[transition-state theory on r²SCAN+rVV10 (no better than guessing on published processes)] bare Ru(0001) versus methylated amorphous SiO2 (SiOCH model) with 2.8 Si-CH3 per nm² and 1.4 OH per nm², initial uptake of dicarbonyl(cyclopentadienyl)(ethyl)ruthenium after the inhibitor acetylacetone (enol) (100 Pa; a layer with a one-molecule gap in each cell wherever it stays), precursor pressure at the surface 10 Pa (remark: this method missed its lab check on sticking probabilities; first steps on ideal surfaces, not a film's selectivity; one patch of a glass that a learned potential made; the slab may have a lower form; this approach missed its lab check on selectivity; uptake on Ru(0001) may be too high): log10 of the uptake rate ratio of Ru(0001) to SiOCH at 150 °C = 15.0, log10 of the uptake rate ratio of Ru(0001) to SiOCH at 250 °C = 12.3, log10 of the uptake rate ratio of Ru(0001) to SiOCH at 350 °C = 10.4